HfF₄ (-111), reaction Hf* + 4 F* + 2 H(Me2amd)(g) → Hf vacancy + HfF2(Me2amd)2(g) + 2 HF(g) (Me2amd = N,N'-dimethylacetamidinate) at a top Hf atom (originally bonded to 6 F), cell area 1.78 nm²; RPBE//r2SCAN+rVV10 (remark: r2SCAN+rVV10 missed its lab check on which materials etch); total reaction energy per atom removed 2.38 eV